Simulation summary

Formula  Space group  Case  Method  Remark  Result
Ru3Ga2Al  -  (010) film, about 13 Å thick ({110} on the underlying cubic axes), with Ge for the outermost Ga  r2SCAN  -  DOS within ~0.2 eV of E<sub>F</sub> 0.753 states/eV per atom
(100) tetragonal SrTaIr surface  P4/nmm  film 9.0 angstroms in thickness  PBEsol  -  DOS within ~0.2 eV of E<sub>F</sub> 1.192 states/eV per atom
MnFe2Ni  P-6m2  neutral Mn vacancy, 36-atom cell, from the pure elements  N12  doubtful: it includes the strain energy of another functional's geometry  formation energy E<sub>f</sub> 1.8 eV
trigonal RuTlTeO<sub>6</sub>  P312  neutral Ru self-interstitial, calculated in a cell of 27 atoms  PBEsol  -  DOS within ~0.4 eV of E<sub>F</sub> 0.458 states/eV per atom; spin polarization near E<sub>F</sub> -21.92 %; total magnetization of the cell 3.076 μB; highest spin magnetic moment among all atomic sites 0.594 μB
(010) monoclinic SiGe surface  Cm  H-terminated 3.9 Å slab  r2SCAN  -  surface energy referenced to the bulk and molecular H<sub>2</sub> 0.221 J m-2
hexagonal MoN  P6<sub>3</sub>/mmc  Pt substituting for Mo (site 2 of 2), sublattice concentration 1/16  PBEsol  -  energy of substitution 4.5 eV
monoclinic NbAsSe<sub>5</sub>  P2<sub>1</sub>/m  -  rVV10  -  enthalpy of formation -0.4 eV atom⁻¹
trigonal MgZn<sub>5</sub>Te<sub>6</sub>  P3m1  -  HSE06  -  calculated widest band gap in the vicinity of the Fermi level 2.257 eV; calculated energy of the lowest unoccupied state relative to the highest occupied state 2.257 eV
(110) tetragonal TiAgAl<sub>2</sub> surface  P4mm  film 6.3 angstroms in thickness  r2SCAN  -  surface energy σ 1.3 J m-2
(11-20) trigonal HfTi<sub>2</sub>C<sub>2</sub>N surface  P3m1  film 6.2 angstroms in thickness  PBEsol  -  vacuum work function 3.5 eV
tetragonal IrAu<sub>8</sub>  I4/mmm  -  PBEsol  -  atomic volume 17 A^3/atom
(100) tetragonal EuPdGe<sub>3</sub> surface  I4mm  film 8.9 angstroms in thickness  PBEsol  -  mean nearest-neighbor separation 2.602 Å; separation of the film's two opposite outermost atomic planes 6.929 Å; shortest interatomic distance d<sub>min</sub> 2.395 Å
t-HfO<sub>2</sub>  -  Fe substituting for Hf, sublattice concentration 1/16  r2SCAN  -  energy of substitution 8.0 eV
(101) tetragonal Cr<sub>8</sub>Rh surface  I4/mmm  film 5.4 angstroms in thickness  PBEsol  -  DOS within ~0.2 eV of E<sub>F</sub> 1.094 states/eV per atom
trigonal Ag<sub>3</sub>ZnAl<sub>6</sub>  P-3m1  neutral vacancy on the Al sublattice (site 1 of 3), calculated in a cell of 40 atoms  PBEsol  -  DOS within ~0.4 eV of E<sub>F</sub> 0.356 states/eV per atom
monoclinic La<sub>6</sub>As<sub>3</sub>BiSb<sub>2</sub>  C2/m  -  SevenNet-l3i5 (machine-learned potential)  -  enthalpy of formation -1.3 eV atom⁻¹